DFT results

According to r2SCAN meta-GGA, monoclinic La₂MnZrS₆ [P2₁/c, #14] has a mean atoms-in-molecules (AIM) basin volume for La of 20.7 Å3, a mean atoms-in-molecules (AIM) basin volume for Mn of 11.3 Å3, a mean atoms-in-molecules (AIM) basin volume for Zr of 12.3 Å3 and a mean atoms-in-molecules (AIM) basin volume for S of 27.0 Å3.